First-principles data

MoNi4 (I4/m), -1.5% biaxial strain in the (001) plane; r²SCAN (remark: without LO-TO splitting); highest phonon wavenumber at q = 0 (without LO–TO splitting): 273 cm^-1
Al3BN2P2 (Cm, no. 8), fixed Al3BN2As2 cell; PET-OMat-S (machine-learned potential) (remark: without LO-TO splitting); highest phonon wavenumber at q = 0 (without LO–TO splitting): 710 cm^-1
PdAuNiSn (P3m1, no. 156); HSE06 (remark: without LO-TO splitting); highest phonon wavenumber at q = 0 (without LO–TO splitting): 255 cm^-1
GeO2 (Pna21, no. 33); PET-MAD-S 1.6 (machine-learned potential) (remark: without LO-TO splitting); highest phonon wavenumber at q = 0 (without LO–TO splitting): 938 cm^-1 [lab value: GeO2 (rutile, P42/mnm): highest zone-centre phonon = 870 cm⁻¹ (single crystal, B2g, Raman)]
V4WRu (P4/mmm, no. 123); PBEsol (remark: without LO-TO splitting); highest phonon wavenumber at q = 0 (without LO–TO splitting): 335 cm^-1
Ru2Al3 (I4/mmm, no. 139), (110) plane strained biaxially by -4.5%; HSE06 (remark: without LO-TO splitting); highest phonon wavenumber at q = 0 (without LO–TO splitting): 477 cm^-1
InSbSSe2 (P3m1, no. 156); r²SCAN+D3(BJ) (remark: without LO-TO splitting); highest phonon wavenumber at q = 0 (without LO–TO splitting): 232 cm^-1
LiAuH2 (R-3m, no. 166), uniaxially strained by -1% along [11-20]; PBEsol (remark: without LO-TO splitting); highest phonon wavenumber at q = 0 (without LO–TO splitting): 2003 cm^-1
Ta2NbRu6Pt3 (C2/m), at 4 GPa; r²SCAN (remark: without LO-TO splitting); highest phonon wavenumber at q = 0 (without LO–TO splitting): 243 cm^-1
Ti3Au (P4/mmm, no. 123), (001) plane strained biaxially by +2%; EAM (force field) (remark: doubtful: it relaxed to a cell whose proportions differ from the given one's by over 8%; without LO-TO splitting); highest phonon wavenumber at q = 0 (without LO–TO splitting): 257 cm^-1
Sr3TiAl2O9 (P-3m1, no. 164), (0001) plane strained biaxially by +0.5%; PBEsol (remark: without LO-TO splitting); highest phonon wavenumber at q = 0 (without LO–TO splitting): 744 cm^-1
SrAg2PbGe (Imm2), on the lattice of SrAg2GaGe; r²SCAN (remark: without LO-TO splitting); highest phonon wavenumber at q = 0 (without LO–TO splitting): 262 cm^-1